Calculated properties

[HSE] amorphous InGaZnO4 (quenching rate = 3 K/ps) with one O atom replaced by Cl, O site coordinated by one Ga (1.85 Å), one Zn (1.96 Å) and two In (2.16, 2.38 Å) in the pristine host (remark: a learned potential made the glass; not checked against measurements; one site in one model): Fermi level, counted upwards from the conduction band minimum, at which the ion takes two electrons and parts into a neutral O vacancy and a distant ion (charge +1) = 0.31 eV